compound	symmetry	system	method	remark	result	expt.
UWB4	Cmmm	+1% equibiaxial strain in (001)	BLYP	doubtful	maximum atom-resolved spin moment 0.846 μB	-
TaW2Ru	Fm-3m	-	RPA@r2SCAN	-	formation energy 0.1 eV/atom	-
NbPd2	Immm	ε_[100] = +2%, uniaxial	r2SCAN+D3(BJ)-ATM+SOC	-	density of states within about 0.2 eV of the Fermi energy 0.597 states/eV per atom; average Fermi velocity 5.281 10⁵ m/s	-
Re3Se2Te4	P-6m2	keeping the W3Se2Te4 lattice	rSCAN	-	density of states within about 0.2 eV of the Fermi energy 0.966 states/eV per atom	-
Al4NP2Sb	P3m1	-	PET-OMat-S (machine-learned potential)	-	incompressibility 78 GPa	-
TaRuPd4	F-43m	-	LAK	doubtful: it includes the strain energy of another functional's geometry	formation energy 0.2 eV/atom	-
Ni3Cd	I4/mmm	spins ferromagnetic	WC	-	net magnetic moment μ 0.2 μB/atom	-
Y2Pt	Pnma	-	vdW-DF2	-	density of states within about 0.4 eV of the Fermi energy 0.960 states/eV per atom	-
2H-NbSe2	-	-	HSE06+D3(BJ)	doubtful: a label or description may not fit the structure that was computed	incompressibility 60 GPa	bulk modulus 41 GPa
NbV2Si	Ama2	+1% equibiaxial strain in (100)	HSE06	-	density of states within about 0.2 eV of the Fermi energy 0.826 states/eV per atom; energy difference ΔE with respect to the unstrained lattice 3.531 meV/atom; avg. in-plane stress (+ = tension) 3.761 GPa	-
hcp Fe	-	ferromagnetic alignment	WC	-	net magnetic moment μ 0.0 μB/atom	Fe (Im-3m): saturation moment per atom 2.21 μB (0 K)
A15 V3Ga	-	spins antiparallel between neighbouring (111) planes	LDA	-	density of states within about 0.2 eV of the Fermi energy 1.850 states/eV per atom	-
NbTiMoS6	P3m1	+1% biaxial strain in the (0001) plane	GFN1-xTB (tight binding)	doubtful: it relaxed to a cell whose proportions differ from the given one's by over 8%	calculated E_gap 0.0 eV	-
RaO	P6_3/mmc	-	GAM	-	incompressibility 56 GPa	-
LiAu5	P2/m	-	PBEsol	-	formation energy -0.2 eV/atom	-
Mo2IrO6	P-3m1	at 7.5 GPa	CHGNet 0.3.0 (machine-learned potential)	not the ground state	atomic volume 10 Å3/atom	-
IrCu2Al4	Cmmm	-	r²SCAN	-	formation energy -0.5 eV/atom	-
C3H5AuClN	P2_1/m	P = 0.5 GPa	HSE06+D3(BJ)	-	lowest ω_opt(Γ) (< 0 if imaginary) 32.61 cm⁻¹	-
NaScS2	P6_3/mmc	-	SevenNet-l3i5 (machine-learned potential)	-	c44 15.65 GPa; Voigt-Reuss-Hill Poisson ratio ν_VRH 0.286; vL (polycrystal) 5.718 km/s; polycrystalline transverse sound velocity 3.128 km/s; elastic Debye temperature θD 378.7 K	-
V2Cr2Al5	Immm	-	LDA	-	net magnetic moment μ 0.0 μB/atom	-
LaW2Si2C	P4/mmm	-	MACE-MPA-0 (machine-learned potential)	-	arithmetic mean of the Voigt and Reuss shear moduli 88.68 GPa; Young's modulus (Voigt–Reuss–Hill average) 229.6 GPa; c11 361.2 GPa; c12 149.5 GPa; c13 103.2 GPa; c33 271.9 GPa	-
In3Ga2As3Sb2	I-4m2	uniaxial [100] strain of -2.4%, laterally clamped	PBEsol	-	energy difference ΔE with respect to the unstrained lattice 5.151 meV/atom; applied uniaxial stress (σ > 0 for tension) -2.428 GPa	-
Nb2WSi3C6	P3m1	-	PET-OMAD-S (machine-learned potential)	-	incompressibility 208 GPa	-
α-SnSe	Pnma	+3.38% shear strain between [010] and [001]	LDA (VWN)	-	calculated E_gap 0.6 eV	unstrained SnSe (Pnma): band gap 0.9 eV (approximate)
Pb2MoWO8	I-4	-	PET-MAD-S 1.6 (machine-learned potential)	-	incompressibility 72 GPa	-
wurtzite LiBr	P6_3mc	P = 4.5 GPa	LDA	-	lowest ω_opt(Γ) (< 0 if imaginary) 34.78 cm⁻¹; average electronic part of the relative permittivity 3.158; mean long-wavelength refractive index 1.777; signed birefringence (nε − nω) 0.018	LiBr (Fm-3m) at ambient pressure: electronic permittivity 3.22 (low temperature); LiBr (NaCl type, Fm-3m) at ambient pressure: refractive index 1.784 (at 589 nm, 291 K)
Cs3NbO2S2	Imm2	-	HSE06	-	calculated E_gap 4.0 eV	-
WC-type RuB	-	P = 1.5 GPa	r²SCAN	-	dilatation ΔV/V -0.459 %	-
CaLaCuSSe2	Cmcm	-	PET-MAD-S 1.6 (machine-learned potential)	-	incompressibility 52 GPa	-
ScAlO3	P2_1/m	-	LDA	-	average electron effective mass 2.71 m_0	-
NbTe4	P4/mcc	ε_[001] = +2.25%, uniaxial	HSEsol	-	calculated E_gap 0.0 eV	unstrained NbTe4 (P4/mcc): band gap 0 eV (metallic, no gap)
TaVW2C3	R3m	-	PBEsol	-	formation energy -0.3 eV/atom	-